Computed values

We ran ωB97M-V//ωB97X-D3(BJ) on the vapor-phase ligand metathesis of SiCl<sub>4</sub> with AlH(CH<sub>3</sub>)<sub>2</sub> giving SiHCl<sub>3</sub> and Al(CH<sub>3</sub>)<sub>2</sub>Cl and found that its Eckart tunnelling correction κ for the highest-energy TS at 100 °C is 0.90, its Eckart tunnelling correction κ for the highest-energy TS at 200 °C is 0.92, its Eckart tunnelling correction κ for the highest-energy TS at 300 °C is 0.93 and its Eckart tunnelling correction κ for the highest-energy TS at 400 °C is 0.94.
We ran ωB97M-V//ωB97X-D3(BJ) on the vapor-phase ligand metathesis of NbCl<sub>5</sub> with AlH<sub>3</sub> giving NbHCl<sub>4</sub> and AlH<sub>2</sub>Cl and found that its Eckart tunnelling correction κ for the highest-energy TS at 100 °C is 1, its Eckart tunnelling correction κ for the highest-energy TS at 200 °C is 1, its Eckart tunnelling correction κ for the highest-energy TS at 300 °C is 1 and its Eckart tunnelling correction κ for the highest-energy TS at 400 °C is 1.
We ran ωB97M-V//ωB97X-D3(BJ) on the vapor-phase ligand metathesis of MoF<sub>6</sub> with SiH<sub>2</sub>Cl<sub>2</sub> giving MoHF<sub>5</sub> and SiHCl<sub>2</sub>F and found that its Eckart tunnelling correction κ for the highest-energy TS at 100 °C is 1, its Eckart tunnelling correction κ for the highest-energy TS at 200 °C is 1, its Eckart tunnelling correction κ for the highest-energy TS at 300 °C is 1 and its Eckart tunnelling correction κ for the highest-energy TS at 400 °C is 1.
We ran ωB97M-V//ωB97X-D3(BJ) on the gas-phase addition MoO2I2 + SiH2Cl2 → MoO(SiH2ClO)ClI2 and found that its Eckart tunnelling correction κ for the highest-energy TS at 100 °C is 1, its Eckart tunnelling correction κ for the highest-energy TS at 200 °C is 1, its Eckart tunnelling correction κ for the highest-energy TS at 300 °C is 1 and its Eckart tunnelling correction κ for the highest-energy TS at 400 °C is 1.
We ran ωB97M-V//ωB97X-D3(BJ) on the gas-phase reaction HfCl4 + SiH3NHSiH3 → Hf(N(SiH3)2)Cl3 + HCl (second reactant: a molecular model of an imide bridge; surface modeled: silicon nitride) (remark: another of the model's groups binds in the highest saddle, which may lie too low) and found that its Eckart tunnelling correction κ for the highest-energy TS at 100 °C is 1, its Eckart tunnelling correction κ for the highest-energy TS at 200 °C is 1, its Eckart tunnelling correction κ for the highest-energy TS at 300 °C is 1 and its Eckart tunnelling correction κ for the highest-energy TS at 400 °C is 1.
When the vapor-phase ligand metathesis of WCl<sub>6</sub> with AlI<sub>3</sub> giving WCl<sub>5</sub>I and AlClI<sub>2</sub> is calculated with ωB97M-V//ωB97X-D3(BJ), the Eckart tunnelling correction κ for the highest-energy TS at 100 °C is 1, the Eckart tunnelling correction κ for the highest-energy TS at 200 °C is 1, the Eckart tunnelling correction κ for the highest-energy TS at 300 °C is 1 and the Eckart tunnelling correction κ for the highest-energy TS at 400 °C is 1.
We ran ωB97M-V//ωB97X-D3(BJ) on the gas-phase reaction Hf(CH3)2Cp2 + B(OH)(OSiH3)2 → Hf(OB(OSiH3)2)(CH3)2Cp + CpH (second reactant: a molecular model of boron's hydroxyl; surface modeled: silica) and found that its Eckart tunnelling correction κ for the highest-energy TS at 100 °C is 3.2, its Eckart tunnelling correction κ for the highest-energy TS at 200 °C is 2, its Eckart tunnelling correction κ for the highest-energy TS at 300 °C is 1.6 and its Eckart tunnelling correction κ for the highest-energy TS at 400 °C is 1.4.
We ran ωB97M-V//ωB97X-D3(BJ) on the gas-phase oxidative addition Ru(C2H5)Cp(CO) + CH3CH2I → Ru(C2H5)2CpI(CO) and found that its Eckart tunnelling correction κ for the highest-energy TS at 100 °C is 1.1, its Eckart tunnelling correction κ for the highest-energy TS at 200 °C is 1.1, its Eckart tunnelling correction κ for the highest-energy TS at 300 °C is 1.1 and its Eckart tunnelling correction κ for the highest-energy TS at 400 °C is 1.
When the vapor-phase ligand metathesis of WOF<sub>4</sub> with Zn(C<sub>2</sub>H<sub>5</sub>)<sub>2</sub> giving WO(C<sub>2</sub>H<sub>5</sub>)F<sub>3</sub> and Zn(C<sub>2</sub>H<sub>5</sub>)F is calculated with ωB97M-V//ωB97X-D3(BJ) (ωB97X-V for some structures), the Eckart tunnelling correction κ for the highest-energy TS at 100 °C is 1, the Eckart tunnelling correction κ for the highest-energy TS at 200 °C is 1, the Eckart tunnelling correction κ for the highest-energy TS at 300 °C is 1 and the Eckart tunnelling correction κ for the highest-energy TS at 400 °C is 1.
When the gas-phase abstraction Si(CH3)3(N(CH3)2) + H → Si(CH2)(CH3)2(N(CH3)2) + H2 is calculated with ωB97M-V//ωB97X-D3(BJ), the Eckart tunnelling correction κ for the highest-energy TS at 100 °C is 4.3, the Eckart tunnelling correction κ for the highest-energy TS at 200 °C is 2.4, the Eckart tunnelling correction κ for the highest-energy TS at 300 °C is 1.8 and the Eckart tunnelling correction κ for the highest-energy TS at 400 °C is 1.5.
When the gas-phase abstraction Ir(EtCp)(cod) + H → Ir(cyclo[C(CHCH3)CHCHCHCH])(cod) + H2 (cod: 1,5-cyclooctadiene) is calculated with ωB97M-V//ωB97X-D3(BJ), the Eckart tunnelling correction κ for the highest-energy TS at 100 °C is 3.4, the Eckart tunnelling correction κ for the highest-energy TS at 200 °C is 2.1, the Eckart tunnelling correction κ for the highest-energy TS at 300 °C is 1.7 and the Eckart tunnelling correction κ for the highest-energy TS at 400 °C is 1.5.
When the gas-phase silylation reaction Ga(C<sub>2</sub>H<sub>5</sub>)<sub>3</sub> + SiH<sub>4</sub> → Ga(C<sub>2</sub>H<sub>5</sub>)<sub>2</sub>(SiH<sub>3</sub>) + C<sub>2</sub>H<sub>6</sub> is calculated with ωB97M-V//ωB97X-D3(BJ), the Eckart tunnelling correction κ for the highest-energy TS at 100 °C is 4.8, the Eckart tunnelling correction κ for the highest-energy TS at 200 °C is 2.4, the Eckart tunnelling correction κ for the highest-energy TS at 300 °C is 1.8 and the Eckart tunnelling correction κ for the highest-energy TS at 400 °C is 1.5.
When the vapor-phase ligand metathesis of NbCl<sub>5</sub> with SiH<sub>2</sub>Cl<sub>2</sub> giving NbHCl<sub>4</sub> and SiHCl<sub>3</sub> is calculated with ωB97M-V//ωB97X-D3(BJ), the Eckart tunnelling correction κ for the highest-energy TS at 100 °C is 1, the Eckart tunnelling correction κ for the highest-energy TS at 200 °C is 1, the Eckart tunnelling correction κ for the highest-energy TS at 300 °C is 1 and the Eckart tunnelling correction κ for the highest-energy TS at 400 °C is 1.
We ran ωB97M-V//ωB97X-D3(BJ) on the vapor-phase ligand metathesis of IrH(CO)<sub>4</sub> with Al(CH<sub>3</sub>)<sub>3</sub> giving Ir(CH<sub>3</sub>)(CO)<sub>4</sub> and AlH(CH<sub>3</sub>)<sub>2</sub> and found that its Eckart tunnelling correction κ for the highest-energy TS at 100 °C is 1, its Eckart tunnelling correction κ for the highest-energy TS at 200 °C is 1, its Eckart tunnelling correction κ for the highest-energy TS at 300 °C is 1 and its Eckart tunnelling correction κ for the highest-energy TS at 400 °C is 1.
We ran ωB97M-V//ωB97X-D3(BJ) on the gas-phase silylation reaction YCl<sub>3</sub> + SiH<sub>4</sub> → Y(SiH<sub>3</sub>)Cl<sub>2</sub> + HCl and found that its Eckart tunnelling correction κ for the highest-energy TS at 100 °C is 1, its Eckart tunnelling correction κ for the highest-energy TS at 200 °C is 1, its Eckart tunnelling correction κ for the highest-energy TS at 300 °C is 1 and its Eckart tunnelling correction κ for the highest-energy TS at 400 °C is 1.
We ran ωB97M-V//ωB97X-D3(BJ) on the gas-phase protolysis MoH2Cp2 + HI → MoH2CpI + CpH and found that its Eckart tunnelling correction κ for the highest-energy TS at 100 °C is 1, its Eckart tunnelling correction κ for the highest-energy TS at 200 °C is 1, its Eckart tunnelling correction κ for the highest-energy TS at 300 °C is 1 and its Eckart tunnelling correction κ for the highest-energy TS at 400 °C is 1.